zircon-type HfSiO$_4$, defect pair of a vacancy on the Hf sublattice and a Ti substitutional on Hf by DFT-HSE06 (remark: Ti_Hf–v_Hf(-4) may not be converged; v_Hf(-4) may not be converged) -> complex binding energy (E$_F$ = E$_v$ + E$_g$/2, energy released on pairing) 0.56 eV
β-SiC, defect pair of an O substitutional on C and an O substitutional on C by DFT-HSE06 -> complex binding energy (p-type limit, E$_F$ = E$_v$, energy released on pairing) -1.60 eV, complex binding energy (E$_F$ = E$_v$ + E$_g$/2, energy released on pairing) -0.81 eV, complex binding energy (n-type limit, E$_F$ = E$_c$, energy released on pairing) 0.70 eV, complex binding energy (neutral pair from neutral constituents, energy released on pairing) 0.70 eV
rhombohedral LaAlO$_3$ (space group R$\bar{3}$c), defect pair of a Hf substitutional on Al and a Hf substitutional on Al by PBE0 -> complex binding energy (Hf$_{\mathrm{Al}}$[+1] + Hf$_{\mathrm{Al}}$[+1] -> (Hf$_{\mathrm{Al}}$–Hf$_{\mathrm{Al}}$)[+2], energy released on pairing) -0.24 eV
β-Si$_3$N$_4$, defect pair of a Hf substitutional on Si and a C substitutional on N by DFT-r2SCAN (remark: some electrons of C_N–Hf_Si(-2) may be the host's own) -> complex binding energy (C$_{\mathrm{N}}$[-1] + Hf$_{\mathrm{Si}}$[-1] -> (C$_{\mathrm{N}}$–Hf$_{\mathrm{Si}}$)[-2], energy released on pairing) -0.89 eV
wurtzite ZnO (space group P63mc), Al on Zn's site next to S on O's site by DFT-HSE06 (remark: the host may rearrange around S_O(+2)) -> complex binding energy (p-type limit, E$_F$ = E$_v$, energy released on pairing) -0.67 eV
baddeleyite-type HfO$_2$, defect pair of a F interstitial defect and a Si substitutional on Hf by DFT-r2SCAN (remark: some electrons of Si_Hf–F_i(-3) may be the host's own; Si_Hf–F_i can rearrange into a lower defect; some electrons of Si_Hf(-2) may be the host's own; F_i can rearrange into a lower defect) -> complex binding energy (Si$_{\mathrm{Hf}}$[-2] + F$_{\mathrm{i}}$[-1] -> (Si$_{\mathrm{Hf}}$–F$_{\mathrm{i}}$)[-3], energy released on pairing) 0.05 eV
sapphire (Al$_2$O$_3$), defect pair of a Hf substitutional on Al and a Hf substitutional on Al by DFT-HSE06 -> complex binding energy (Hf$_{\mathrm{Al}}$[+1] + Hf$_{\mathrm{Al}}$[+1] -> (Hf$_{\mathrm{Al}}$–Hf$_{\mathrm{Al}}$)[+2], energy released on pairing) -0.36 eV, complex binding energy (Hf$_{\mathrm{Al}}$[0] + Hf$_{\mathrm{Al}}$[+1] -> (Hf$_{\mathrm{Al}}$–Hf$_{\mathrm{Al}}$)[+1], energy released on pairing) 1.02 eV, complex binding energy (Hf$_{\mathrm{Al}}$[0] + Hf$_{\mathrm{Al}}$[0] -> (Hf$_{\mathrm{Al}}$–Hf$_{\mathrm{Al}}$)[0], energy released on pairing) 1.72 eV, complex binding energy (Hf$_{\mathrm{Al}}$[-1] + Hf$_{\mathrm{Al}}$[0] -> (Hf$_{\mathrm{Al}}$–Hf$_{\mathrm{Al}}$)[-1], energy released on pairing) 2.14 eV, complex binding energy (Hf$_{\mathrm{Al}}$[-1] + Hf$_{\mathrm{Al}}$[-1] -> (Hf$_{\mathrm{Al}}$–Hf$_{\mathrm{Al}}$)[-2], energy released on pairing) 1.81 eV
argutite (GeO$_2$), defect pair of a vacancy on the Ge sublattice and a F substitutional on O by DFT-r2SCAN (remark: F_O–v_Ge can rearrange into a lower defect; v_Ge can rearrange into a lower defect) -> complex binding energy (F$_{\mathrm{O}}$[+1] + V$_{\mathrm{Ge}}$[-3] -> (F$_{\mathrm{O}}$–V$_{\mathrm{Ge}}$)[-2], energy released on pairing) 2.37 eV